crystal	space group	theory	result
tetragonal PdAgAuSn$_2$ intermetallic	P4/nmm, tetragonal	r2SCAN	electric field gradient (EFG) V$_{zz}$ at gold nuclei -15.0 ×10²¹ V/m²; quadrupole asymmetry parameter for gold 0.00; size of the Au NMR quadrupolar coupling C$_Q$ 198 MHz; highest Au NQR frequency 99.2 MHz
rhombohedral Sr$_2$BiIrO$_6$ (strontium bismuth iridium oxide)	R$\bar{3}$, rhombohedral	r2SCAN	electric field gradient (EFG) V$_{zz}$ at bismuth nuclei -1.96 ×10²¹ V/m²
YbAuAl	Pnma	r2SCAN	electric field gradient (EFG) V$_{zz}$ at gold nuclei 20.1 ×10²¹ V/m²; quadrupole asymmetry parameter for gold 0.54; size of the Au NMR quadrupolar coupling C$_Q$ 266 MHz; highest Au NQR frequency 139 MHz
tetragonal Mg$_2$Pt$_4$Cu$_2$B (magnesium platinum copper boride)	I4/mmm, tetragonal	r2SCAN	electric field gradient (EFG) V$_{zz}$ at copper nuclei -0.37 ×10²¹ V/m²; size of the Cu NMR quadrupolar coupling C$_Q$ 1.95 MHz; highest Cu NQR frequency 0.976 MHz
CaHfTiIr2	I-4m2	r2SCAN	electric field gradient (EFG) V$_{zz}$ at iridium nuclei -29.1 ×10²¹ V/m²; quadrupole asymmetry parameter for iridium 0.10; size of the Ir NMR quadrupolar coupling C$_Q$ 574 MHz; highest Ir NQR frequency 287 MHz
Mg2IrPd	P4/mmm	r2SCAN	electric field gradient (EFG) V$_{zz}$ at iridium nuclei 6.89 ×10²¹ V/m²; quadrupole asymmetry parameter for iridium 0.00
orthorhombic Hf$_2$ZrIrAu$_2$Al$_3$	Amm2, orthorhombic	r2SCAN	electric field gradient (EFG) V$_{zz}$ at iridium nuclei -13.5 ×10²¹ V/m²; quadrupole asymmetry parameter for iridium 0.06; size of the Ir NMR quadrupolar coupling C$_Q$ 266 MHz; highest Ir NQR frequency 133 MHz
NaLiIrCl6	P-31c	r2SCAN	electric field gradient (EFG) V$_{zz}$ at iridium nuclei 28.0 ×10²¹ V/m²